| Compound | Theory | Remark | Result |
|---|---|---|---|
| single Cu adatom on the Cu/Mo(110) surface alloy with 25% Cu in the top layer | r2SCAN+rVV10 | the added element's arrangement is assumed | d_TS(ad–Mo), shortest, lowest-barrier hop 2.46 Å; adatom height at the transition state of the easiest hop, relative to the clean surface's outermost atom 2.01 Å; Bader charge in the transition state (TS) of the easiest hop -0.25 e; unsigned Hirshfeld spin moment of the adatom in the transition state for the easiest hop 0.00 Bohr magnetons |
| single Ru adatom on Ru(0001) with 25% of the surface-layer atoms replaced by Mo | r2SCAN+rVV10 | the added element's arrangement is assumed | nearest-neighbor Mo distance at the lowest-energy site 2.33 Å; adatom height at the lowest-energy site, relative to the outermost atom of the clean surface 1.76 Å; net Bader charge at the lowest-energy adsorption site -0.22 e; abs(m_s) of the adatom from Hirshfeld partitioning, lowest-energy adsorption site 0.00 Bohr magnetons |
| adsorbed Au monomer on the clean (001) surface of beta-Mo2N | rev-vdW-DF2 | - | d_TS(ad–Mo), shortest, lowest-barrier hop 2.56 Å; adatom height at the transition state of the easiest hop, relative to the clean surface's outermost atom 2.21 Å; Bader charge in the transition state (TS) of the easiest hop -0.46 e; unsigned Hirshfeld spin moment of the adatom in the transition state for the easiest hop 0.00 Bohr magnetons |